First-principles data

Q: What does PBEsol ΔSCF on r²SCAN+rVV10 geometries give for a surface Ga atom (bonded to H and 3 N; 0.1 Å below the adsorbate-free surface's top heavy atom) beside reacted B2H6 (rearranged) on clean GaN(10-10) surface (surface coverage 1.01 nm⁻²) (remark: its lab check passed, but had no case like this; other products may be lower)?
A: The binding energy offset of the gallium 2p3/2 photoemission peak from the substrate's own peak is 0.86 eV.